Computed values

PET-OMat-S (machine-learned potential) gives Zn5RuSc in P4/mmm (remark: without LO-TO splitting) an ω_max(Γ) of 247 1/cm.